Computed values

crystal & symmetry & functional & calculated energy band gap [eV] \\
\hline
SrCu$_2$Al & P6$_3$/mmc, no. 194 & r2SCAN+D3(BJ)-ATM & 0.0 \\